Simulation summary

Q: What does r²SCAN+U give for Mn2VO4 (Cm)?
A: The saturation magnetic polarisation Js is 0.89 T.

Q: What does HSE06 give for Zn2HfCl8 (C2/m)?
A: The calculated minimum direct band gap is 4.83 eV, the calculated band gap including spin-orbit coupling is 4.79 eV and the calculated direct band gap with SOC is 4.82 eV.

Task: estimate the r²SCAN result for Ru3PtAl4 (Pmmm).
Answer: formation enthalpy -0.88 eV per atom

Task: estimate the r²SCAN result for Co3CrSe4 (P-43m).
Answer: G 23.9 GPa, elastic modulus (E) 58.6 GPa, Poisson's ratio 0.23, mass density 5.42 g/cc, bulk modulus of elasticity 36.0 GPa and Ranganathan–Ostoja-Starzewski anisotropy index 0.00